Calculated properties

orthorhombic ordered BeMg₀.₅Zn₂.₅S₄ (space group Amm2) by HSE06 → ΔE_mix vs. I-42m BeZn₃S₄ and I-42m BeMg₃S₄ 0.773 meV atom⁻¹
monoclinic BeMg₂ZnS₄ (space group C2) by SOGGA11 → ΔE_mix vs. I-42m BeZn₃S₄ and I-42m BeMg₃S₄ 0.065 meV atom⁻¹